[RPBE] chromium diffusion in bulk face-centered cubic gold (remark: the same calculation in r2SCAN missed its lab check): Cr_Au–V_Au pair migration barrier = 0.80 eV